Calculated properties

Calculations on Pd5In2Ge (Pbam) with DFT (r2SCAN) yield a mean atomic volume of 16.2 A^3/atom.
With r2SCAN+rVV10, we obtain for Sr2GaS3 (C2/m) a net spin moment of 0.00 μ_B/atom.
Calculations on Gd2Ge2O7 (P1) with DFT (r2SCAN) yield a shear modulus of 48 GPa and a Young's modulus (Y) of 126 GPa.
Calculations on Hf2Sb(112) surface (I4/mmm) with DFT-PBEsol yield a surface energy per unit area of 1.49 J/m².
Calculations on Bi3SbTe6 (R-3m) with hybrid DFT (HSE06) yield a theoretical smallest direct gap of 0.76 eV and a theoretical band-gap energy (incl. SOC) of 0.09 eV.
Calculations on Ca10NiCr9O38(O2) (C2) with r2SCAN+U (remark: the magnetic order is undecided) yield a maximum on-site magnetic moment of 1.83 Bohr magnetons, a saturation magnetization of 0.06 T and an energy by which FM order is favored over the best competing order of 0.0 meV per magnetic atom.
With DFT (r2SCAN), we obtain for Ni2Al3Si (P-3m1) a calculated density of 3.95 g/cm^3, a formation energy with respect to competing phases of 203 meV per atom, a cohesive energy (E_coh) of 4.45 eV per atom and a N(E_F) of 0.40 per eV per atom.
Calculations on La4Sb3Te (Pmmm) with r2SCAN+rVV10 yield a specific surface energy of the easiest face in its most favourable termination of 0.62 J/m² and a Φ (lowest-energy face, lowest-energy termination) of 3.08 eV.
With DFT (r2SCAN), we obtain for AuReN2 (R-3m) a formation enthalpy of 0.24 eV per atom.
Calculations on Zr2AlSi3 (Amm2) with DFT (r2SCAN) yield a shear modulus of 95 GPa and a Young's modulus (Y) of 227 GPa.
With DFT (r2SCAN), we obtain for MnFe6Co(02-21) surface (R-3m) a surface energy per unit area of 2.52 J/m².
Calculations on CdZn2Se3 (Cc) with r2SCAN+rVV10 yield a mean atomic volume of 24.3 A^3/atom.
Calculations on Heusler Cu2HfAl (Fm-3m) with DFT (r2SCAN) yield a calculated density of 9.45 g/cm^3, a formation energy with respect to competing phases of 14 meV per atom, a cohesive energy (E_coh) of 4.79 eV per atom and a N(E_F) of 0.28 per eV per atom.
Calculations on Mg2Nb2O7 (C2/m) with r2SCANh yield a theoretical smallest direct gap of 4.96 eV, a calculated density of 3.90 g/cm^3 and a formation energy with respect to competing phases of 66 meV per atom.
Calculations on cubic antiperovskite Mg3AsN with DFT (r2SCAN) yield a shear modulus of 80 GPa and a Young's modulus (Y) of 188 GPa.
Calculations on chalcopyrite CdSiAs2 (I-42d) with r2SCAN+rVV10 yield a formation enthalpy of -0.19 eV per atom. As measured, it has a formation enthalpy of -74.5 kJ/mol.
With DFT (r2SCAN), we obtain for PrRhS3 (Cmcm) a ΔE for the lowest-energy site swap of two unlike atoms of 3.08 eV.
Calculations on SnO (Pca21) with DFT (r2SCAN) yield a calculated density of 5.50 g/cm^3 and a cohesive energy (E_coh) of 4.41 eV per atom. Experimentally, SnO (tP4, P4/nmm) has a density of 6.45 g/cm³. Experimentally, SnO (tetragonal, P4/nmm) has a cohesive energy of 4.3188 eV per atom (0 K).
Calculations on Hf5Sn4 (P63/mcm) with DFT (r2SCAN) yield a shear modulus of 69 GPa and a Young's modulus (Y) of 174 GPa.
With DFT (r2SCAN), we obtain for YCu8(0001) surface (R-3m) an E_ad of H using r²SCAN of -0.30 eV, an E_ad of S using r²SCAN of -1.22 eV and a r2SCAN adsorption energy of H relative to that of S of 0.92 eV.
With DFT (r2SCAN), we obtain for the (111) surface of LiCu5Mg3Zn4Al4Se16 (P1) a surface energy per unit area of 0.47 J/m².
Calculations on Lu3TaO7 (P-1) with DFT (r2SCAN) yield an incompressibility of 173 GPa.
Calculations on PbNiO3 (P63/mmc) with r2SCAN+U yield a net spin moment of 0.00 μ_B/atom.
With r2SCAN+U, we obtain for LiMg7Ti8O24 (R3) a mean atomic volume of 10.3 A^3/atom.